Computed values

Compound, Space group, System, Method, Remark, Result
NaSr2LaS4, P2/m, -, PBEsol+D3, -, cell volume per atom 25.3 A^3/atom
InGaBP₃, "P3m1, #156", -0.5% biaxial strain in the (0001) plane, HSE06, -, lattice strain Δd/d_0 of the (0001) planes 0.207 %
Ca₄Zn₃CdSi₄, "Imm2, #44", -, r2SCAN, -, heat of formation -0.49 eV per atom
LaScPt2Zn, I-4m2, -, LDA, doubtful: it includes the strain energy of another functional's geometry, heat of formation -0.93 eV per atom